- Ba₆Ni₂₅S₂₇ in Pm3̄m: r²SCAN elastic modulus c11 94.6 GPa, elastic modulus c12 53.1 GPa
- BaSr2In6O12 in P-6: r²SCAN elastic modulus c11 214 GPa, elastic modulus c12 99.0 GPa, elastic modulus c13 96.3 GPa, elastic modulus c33 282 GPa, elastic modulus c44 64.0 GPa
- CoGaCr4S8 in F-43m: r²SCAN elastic modulus c11 142 GPa, elastic modulus c12 71.5 GPa, elastic modulus c44 51.3 GPa
- RhBi₃Te in P2₁/m: r²SCAN+rVV10 elastic modulus c46 -4.7 GPa
- Ti₅VS₁₀ in P1̄: r²SCAN elastic modulus c24 10.5 GPa, elastic modulus c25 -2.7 GPa, elastic modulus c26 -2.0 GPa, elastic modulus c34 16.1 GPa, elastic modulus c35 6.8 GPa, elastic modulus c36 -1.7 GPa
- K₂ScP₂S₇ in P1̄: r²SCAN+rVV10 elastic modulus c44 4.7 GPa, elastic modulus c55 13.4 GPa, elastic modulus c66 11.1 GPa, elastic modulus c14 1.7 GPa, elastic modulus c15 4.9 GPa, elastic modulus c16 3.6 GPa
- CaY₂ScBi₄ in P2/m: r²SCAN+rVV10 elastic modulus c46 18.8 GPa
- CaRh₄Ge₂ in P4₂/mnm: r²SCAN elastic modulus c11 203 GPa, elastic modulus c12 150 GPa, elastic modulus c13 130 GPa, elastic modulus c33 271 GPa, elastic modulus c44 71.9 GPa, elastic modulus c66 102 GPa